Simulation summary

crystal  symmetry  method  result
Ca2NiPaO6  #12  r2SCAN+U  net magnetic moment μ 0.00 μB/atom
Mg2IrIn  #123  r2SCAN meta-GGA  unscreened plasma frequency 6.48 eV; r.m.s. Fermi speed 10.0 ×10⁵ m/s; ρ0λ product 12.2 ×10⁻¹⁶ Ω m²; ħω_p,min 5.91 eV; largest principal value of ωp 7.49 eV; electrical resistivity times electron mean free path (ρ·λ) for transport along the best axis 9.41 ×10⁻¹⁶ Ω m²
YNiHf2N4  #63  r2SCAN meta-GGA  Bader partial charge averaged over Y sites 2.01 e; Bader partial charge averaged over Ni sites 0.44 e; Bader partial charge averaged over Hf sites 2.31 e; Bader partial charge averaged over N sites -1.77 e
BaPdSc2Se4  #63  r2SCAN shifted to the HSE06 gap  refractive index extrapolated to infinite wavelength 3.04; high-frequency dielectric constant ε∞ 9.23; n at 589 nm 3.58; birefringence Δn at long wavelengths 0.222; birefringence (λ = 589 nm) 0.568; lowest photon energy with direct absorption coefficient α_dir ≥ 1 μm⁻¹ 1.24 eV
MoMnIr2  #123  r2SCAN meta-GGA  N(EF) 0.61 per eV per atom
InBrF2  #12  r2SCAN+rVV10 shifted to the HSE06 gap  lowest photon energy with direct absorption coefficient α_dir ≥ 1 μm⁻¹ 4.41 eV; calculated E_onset − Eg 0.27 eV; lowest photon energy with direct absorption coefficient α_dir ≥ 10 μm⁻¹ 5.81 eV; absorption coefficient at 589 nm from direct transitions 0.00 per μm; maximum theoretical PV efficiency for a 0.5-micrometer-thick absorber (direct absorption only) 0.0 %
La2MgSi3  Fmmm  r2SCAN meta-GGA  unscreened plasma energy of the conduction electrons 2.47 eV; lowest of the three principal unscreened plasma energies 2.18 eV; lowest plasmon energy ħω_pl 13.47 eV; opaque-surface solar absorptance α_sol 47 %; T_lum (film thickness 10 nm) 33 %; spectral width of the indefinite-permittivity range 0.00 eV
Cu2Al2TeSe3  #5  r2SCAN meta-GGA  number of 3d electrons per copper atom in filled states 9.8; normalized first moment of the occupied Cu 3d projected density of states about the VBM -1.70 eV; number of 3p electrons per aluminum atom in filled states 1.7; number of 5s electrons per tellurium atom in filled states 1.7; normalized first moment of the occupied Te 5s projected density of states about the VBM -11.72 eV; number of 5p electrons per tellurium atom in filled states 4.6
Zr4RuCu  #123  r2SCAN meta-GGA  elastic constant C11 230 GPa; elastic constant C12 74.9 GPa; elastic constant C13 89.6 GPa; elastic constant C33 175 GPa; elastic constant C44 60.4 GPa; elastic constant C66 40.9 GPa
BaLa2Si6  #191  r2SCAN meta-GGA  V/N 22.8 Å³/atom
LaZnSn2  #129  r2SCAN meta-GGA  absorption cross section per unit volume of a small sphere in water from 400 to 700 nm 13 μm²/μm³; absorption cross section per unit volume of a small sphere in water from 700 to 1350 nm 6.5 μm²/μm³
Ni3Al2Si  Cmmm  r2SCAN meta-GGA  Al-site Vzz 1.00 ×10²¹ V/m²; electric field gradient asymmetry η at the aluminum nucleus 0.18; abs(CQ) for Al 3.56 MHz; highest Al NQR frequency 1.06 MHz; Si-site Vzz -0.77 ×10²¹ V/m²; electric field gradient asymmetry η at the silicon nucleus 0.33